{"compound": "Ca4NiCo3", "space_group": "Pmm2", "method": "GGA-PBEsol", "atomic volume [A^3/atom]": 21.2}
{"compound": "AlTa2W", "space_group": "P4/mmm", "method": "HSE06 hybrid DFT", "atomic volume [A^3/atom]": 16.8}
{"compound": "ordered CuIn0.5Ga0.5O2", "space_group": "R-3m", "system": "periodic 1/1 multilayer", "method": "HSE06 hybrid DFT", "atomic volume [A^3/atom]": 12.3}
{"compound": "Ba2NbO6Ru", "space_group": "Fm-3m", "method": "r2SCAN meta-GGA", "atomic volume [A^3/atom]": 13.3}